{"compound": "Fe₂MoNSc", "space_group": "P4/mmm, No. 123", "method": "r2SCAN+SOC", "density of states within about 0.4 eV of the Fermi level [states/eV per atom]": 0.598, "largest spin moment on one atom [μB]": 2.422, "largest orbital moment on one atom, in size [μB]": 0.048}
{"compound": "AlGaTe₃", "space_group": "Cmc2₁, No. 36", "method": "r2SCAN+D3(BJ)", "remark": "without LO-TO splitting", "highest zone-center phonon [cm⁻¹]": 287}
{"compound": "Sc₂SiTe", "space_group": "R3m, No. 160", "method": "MS0", "density of states within about 0.2 eV of the Fermi level [states/eV per atom]": 0.199, "mean Fermi velocity [10⁵ m/s]": 4.355}
{"compound": "AuPdSc", "space_group": "I4mm, No. 107", "method": "DFT-r2SCAN", "calculated band gap [eV]": 0.00}
{"compound": "ordered Mg₀.₄Zn₀.₆Te", "space_group": "I4̄m2, No. 119", "system": "+0.75% uniaxial strain along [110]", "method": "DFT-PBEsol", "remark": "without LO-TO splitting", "highest zone-center phonon [cm⁻¹]": 299}
{"compound": "CuIr₃", "space_group": "Pmmm, No. 47", "method": "DFT-PBEsol", "Poisson's ratio (Hill average)": 0.295, "longitudinal speed of sound in a polycrystal [km/s]": 5.203, "transverse speed of sound in a polycrystal [km/s]": 2.805, "elastic Debye temperature [K]": 391.7}
{"compound": "CuLuS₂", "space_group": "R3̄m, No. 166", "method": "DFT (LDA)", "calculated smallest direct gap [eV]": 1.598}
{"compound": "Mo3S2SeTe3", "space_group": "Cm", "system": "at 2 GPa", "method": "PET-OMAD-S+D3(BJ) (machine-learned potential)", "lowest optical phonon at the zone centre (negative if imaginary) [cm⁻¹]": 87.82}
{"compound": "Pd₂ScZn₂", "space_group": "P3̄m1, No. 164", "method": "revTPSS", "volume [Å³ per atom]": 16.9}
{"compound": "Ga₂La", "space_group": "I4₁/amd, No. 141", "method": "PET-MAD-S 1.6 (machine-learned potential)", "remark": "without LO-TO splitting", "highest zone-center phonon [cm⁻¹]": 215}
{"compound": "Cu₄Zn₅", "space_group": "I4/mmm, No. 139", "method": "DFT-PBEsol", "lowest optical phonon at the zone centre (negative if imaginary) [cm⁻¹]": 99.87}
{"compound": "Mg2CdZn3Se6", "space_group": "P3m1", "system": "on the lattice of Mg2CdZn3S6", "method": "r2SCAN0", "calculated smallest direct gap [eV]": 3.828}